Simulation summary

Calculations on ZrTiSeS3 (space group Amm2) with DFT (PBEsol) (remark: doubtful: the cell and its end members may not have kept one structure) yield an enthalpy of mixing ΔH$_{mix}$ from the Cmmm end members ZrTiS$_4$ and ZrTiSe$_4$ of -2.254 meV per atom.